Simulation summary

β-Si$_{3}$N$_{4}$(0001) surface with 6.0 NH$_{2}$ and 6.0 NH groups per nm², N atom (in BCl2H5HfN3; bonded to 2 H, B and Hf) of the adsorbed product of the step Hf-N-H* + BCl3 → Hf-N-BCl2* + HCl (earlier: HfCl4 binds at N-H and loses Cl as HCl, then NH3 replaces the grafted group's Cl with NH2, releasing HCl (three times)), surface coverage 0.67 nm⁻²
functional: r2SCAN+rVV10
remark: the product may have lower forms
nitrogen–hydrogen bond length: 1.01 Å
nitrogen–boron bond length: 1.56 Å
nitrogen–hafnium bond length: 2.35 Å
height along the surface normal, measured from the adsorbate-free slab's topmost heavy atom: 2.6 Å

adsorbate-free monoclinic HfO$_{2}$(001) surface, ordered monolayer of the thiol C11H24S (R-SH → RS* + H*, R = undecyl, H* on a surface anion), grafting density 2.53 molecules/nm², 2 per simulation cell
functional: rev-vdW-DF2
remark: not checked against measurements; includes a rearrangement of the surface
per-molecule reaction energy ΔE$_{r}$ (from the uncoated surface and gaseous reactant, ΔE$_{r}$ < 0 favorable): -2.37 eV
reaction energy per unit area relative to the uncoated surface and gas-phase molecules (negative = favorable): -6.0 eV/nm²